Calculated properties

Compound & Space group & Functional & Remark & Result \\
\hline
Ti$_4$Ta$_2$Nb$_2$W & No. 2 & r²SCAN & - & C$_{44}$ 56.4 GPa; C$_{55}$ 45.8 GPa; C$_{66}$ 45.6 GPa; C$_{14}$ 2.6 GPa; C$_{15}$ -2.6 GPa; C$_{16}$ -1.5 GPa \\
Pt$_5$P$_2$ & No. 15 & r²SCAN & - & C$_{11}$ 295 GPa; C$_{12}$ 151 GPa; C$_{13}$ 169 GPa; C$_{22}$ 312 GPa; C$_{23}$ 189 GPa; C$_{33}$ 327 GPa \\
CaVRh$_2$ & No. 123 & r²SCAN & - & C$_{11}$ 208 GPa; C$_{12}$ 83.1 GPa; C$_{13}$ 80.8 GPa; C$_{33}$ 205 GPa; C$_{44}$ 46.4 GPa; C$_{66}$ 45.1 GPa \\
Y3CoSn3 & C2/m & r²SCAN & - & C$_{11}$ 137 GPa; C$_{12}$ 45.2 GPa; C$_{13}$ 25.5 GPa; C$_{22}$ 121 GPa; C$_{23}$ 66.3 GPa; C$_{33}$ 132 GPa \\
CrTa2S6 & C2/m & r2SCAN+rVV10 & - & C$_{46}$ 27.1 GPa \\
FeGeO3 clinopyroxene & C2/c & r2SCAN+U & - & C$_{11}$ 207 GPa; C$_{12}$ 92.4 GPa; C$_{13}$ 84.3 GPa; C$_{22}$ 176 GPa; C$_{23}$ 100 GPa; C$_{33}$ 239 GPa \\
KCuHfS$_3$ & No. 63 & r²SCAN & - & C$_{11}$ 131 GPa; C$_{12}$ 19.5 GPa; C$_{13}$ 18.2 GPa; C$_{22}$ 53.0 GPa; C$_{23}$ 17.3 GPa; C$_{33}$ 156 GPa \\
V$_2$Pd$_4$Pt$_3$ & No. 12 & r²SCAN & - & C$_{11}$ 313 GPa; C$_{12}$ 169 GPa; C$_{13}$ 142 GPa; C$_{22}$ 274 GPa; C$_{23}$ 174 GPa; C$_{33}$ 320 GPa \\
Ni$_3$(O$_2$)$_4$ & No. 148 & r2SCAN+U & - & C$_{11}$ 231 GPa; C$_{12}$ 85.2 GPa; C$_{13}$ 72.1 GPa; C$_{33}$ 195 GPa; C$_{44}$ 85.8 GPa; C$_{14}$ 20.5 GPa \\
ZnSiO$_3$ ilmenite & - & r²SCAN & - & C$_{11}$ 456 GPa; C$_{12}$ 170 GPa; C$_{13}$ 99.6 GPa; C$_{33}$ 328 GPa; C$_{44}$ 32.9 GPa; C$_{14}$ 23.6 GPa \\
ScZnGaAl & No. 47 & r²SCAN & - & C$_{11}$ 178 GPa; C$_{12}$ 51.3 GPa; C$_{13}$ 47.6 GPa; C$_{22}$ 182 GPa; C$_{23}$ 41.8 GPa; C$_{33}$ 178 GPa \\
Sr$_2$GeO$_4$ & No. 11 & r²SCAN & - & C$_{44}$ 20.5 GPa; C$_{55}$ 42.8 GPa; C$_{66}$ 11.9 GPa; C$_{15}$ -29.2 GPa; C$_{25}$ -0.8 GPa; C$_{35}$ -10.6 GPa \\
La$_3$Ru$_8$B$_6$ & No. 69 & r²SCAN & - & C$_{11}$ 323 GPa; C$_{12}$ 160 GPa; C$_{13}$ 118 GPa; C$_{22}$ 273 GPa; C$_{23}$ 153 GPa; C$_{33}$ 328 GPa \\
MoS$_2$ & No. 187 & r2SCAN+rVV10 & elastically unstable & C$_{11}$ 212 GPa; C$_{12}$ 54.0 GPa; C$_{13}$ 5.1 GPa; C$_{33}$ 35.0 GPa; C$_{44}$ -7.7 GPa \\
C$_8$H$_{12}$Ag$_2$N$_4$O$_6$S & No. 15 & r2SCAN+rVV10 & - & C$_{44}$ 4.7 GPa; C$_{55}$ 8.4 GPa; C$_{66}$ 33.5 GPa; C$_{15}$ -3.7 GPa; C$_{25}$ -1.4 GPa; C$_{35}$ -5.6 GPa \\
Ba2InNbO6 & P4/mmm & r²SCAN & - & C$_{11}$ 296 GPa; C$_{12}$ 95.9 GPa; C$_{13}$ 84.2 GPa; C$_{33}$ 234 GPa; C$_{44}$ 79.4 GPa; C$_{66}$ 91.7 GPa \\
TiPS & No. 71 & r²SCAN & - & C$_{11}$ 209 GPa; C$_{12}$ 44.1 GPa; C$_{13}$ 78.5 GPa; C$_{22}$ 352 GPa; C$_{23}$ 61.3 GPa; C$_{33}$ 221 GPa \\
Zr$_2$Mn$_4$Al$_3$C$_3$ & No. 15 & r²SCAN & - & C$_{11}$ 307 GPa; C$_{12}$ 53.9 GPa; C$_{13}$ 62.0 GPa; C$_{22}$ 302 GPa; C$_{23}$ 59.5 GPa; C$_{33}$ 269 GPa \\
La2CoNiC & P4/mmm & r²SCAN & - & C$_{11}$ 171 GPa; C$_{12}$ 57.2 GPa; C$_{13}$ 21.1 GPa; C$_{33}$ 267 GPa; C$_{44}$ 14.5 GPa; C$_{66}$ 34.4 GPa \\
CaHf2Zr3N6 & C2/m & r²SCAN & - & C$_{44}$ 199 GPa; C$_{55}$ 161 GPa; C$_{66}$ 155 GPa; C$_{15}$ 22.5 GPa; C$_{25}$ -13.7 GPa; C$_{35}$ -7.1 GPa \\
Ba$_2$Zn$_2$ClF$_7$ & No. 11 & r²SCAN & - & C$_{46}$ -3.6 GPa \\
CaAu$_2$Zn$_2$Ga & No. 164 & r²SCAN & - & C$_{11}$ 140 GPa; C$_{12}$ 90.2 GPa; C$_{13}$ 47.5 GPa; C$_{33}$ 66.3 GPa; C$_{44}$ 12.3 GPa; C$_{14}$ 2.1 GPa \\
SrMoSiO$_5$ & No. 15 & r2SCAN+U & - & C$_{11}$ 215 GPa; C$_{12}$ 79.2 GPa; C$_{13}$ 64.2 GPa; C$_{22}$ 299 GPa; C$_{23}$ 91.5 GPa; C$_{33}$ 225 GPa \\
Y6Sn2SbTe3 & C2/m & r2SCAN+rVV10 & - & C$_{44}$ 63.3 GPa; C$_{55}$ 32.1 GPa; C$_{66}$ 28.4 GPa; C$_{15}$ 16.1 GPa; C$_{25}$ -7.9 GPa; C$_{35}$ -6.5 GPa \\
NbPd8Al2 & C2/m & r²SCAN & - & C$_{44}$ 74.8 GPa; C$_{55}$ 28.0 GPa; C$_{66}$ 92.2 GPa; C$_{15}$ -5.6 GPa; C$_{25}$ 20.2 GPa; C$_{35}$ 3.2 GPa \\
La$_3$Mg$_2$In & No. 65 & r²SCAN & - & C$_{44}$ 35.7 GPa; C$_{55}$ 38.7 GPa; C$_{66}$ 8.3 GPa \\
PtGeS & No. 29 & r²SCAN & - & C$_{11}$ 300 GPa; C$_{12}$ 72.2 GPa; C$_{13}$ 70.8 GPa; C$_{22}$ 299 GPa; C$_{23}$ 66.5 GPa; C$_{33}$ 307 GPa \\
Pr2Zn3Ge6 & Cmcm & r²SCAN & - & C$_{11}$ 150 GPa; C$_{12}$ 45.8 GPa; C$_{13}$ 43.3 GPa; C$_{22}$ 150 GPa; C$_{23}$ 47.0 GPa; C$_{33}$ 152 GPa \\
YCr$_2$Si$_2$ & No. 139 & r²SCAN & - & C$_{11}$ 157 GPa; C$_{12}$ 75.9 GPa; C$_{13}$ 56.0 GPa; C$_{33}$ 220 GPa; C$_{44}$ 89.5 GPa; C$_{66}$ 73.0 GPa \\
Ba$_2$LaAlTe$_5$ & No. 36 & r2SCAN+rVV10 & - & C$_{11}$ 67.4 GPa; C$_{12}$ 19.3 GPa; C$_{13}$ 26.2 GPa; C$_{22}$ 41.4 GPa; C$_{23}$ 22.3 GPa; C$_{33}$ 43.6 GPa \\
Pd8Zn2Al & C2/m & r²SCAN & - & C$_{11}$ 253 GPa; C$_{12}$ 143 GPa; C$_{13}$ 115 GPa; C$_{22}$ 211 GPa; C$_{23}$ 150 GPa; C$_{33}$ 260 GPa \\
α-VO(HPO$_4$)·2H$_2$O & - & r2SCAN+U+rVV10 & - & C$_{44}$ 51.3 GPa; C$_{55}$ 15.2 GPa; C$_{66}$ 24.5 GPa; C$_{15}$ 8.2 GPa; C$_{25}$ 10.0 GPa; C$_{35}$ 5.9 GPa \\